First-principles data

Au2KPSe4 in I222, orthorhombic, external pressure of 4.5 GPa by GW (G0W0@r2SCAN) => calculated band gap 1.0 eV
trilithium nitride (Li3N) in Pm-3m, cubic, uniaxial strain ε = +1% along [001] by DD-r2SCANH => calculated band gap 2.2 eV; vs measured: unstrained Li3N (P6/mmm): band gap 2.2 eV (300 K)
ScNiAs (scandium nickel arsenide) in F-43m, cubic, (001)-plane biaxial strain: -1.5% by LDA => calculated band gap 0.5 eV
Mg3GeS4 in I-42m, tetragonal by DD-r2SCANH => calculated band gap 2.5 eV